Calculated properties

Within DFT (PBEsol), cuprite (Cu2O) ((001)-plane biaxial strain: -0.75%) is found to have a density of 6.281 g/cm³, a mean distance to the nearest neighbour of 1.832 Å, a shortest distance from Cu to its first shell of neighbours of 1.832 Å, a longest distance from Cu to its first shell of neighbours of 1.832 Å and a strain normal to the (001) plane of 1.337 %. As measured, unstrained Cu2O (cuprite, Pn-3m) has a density of 6106 kg/m³.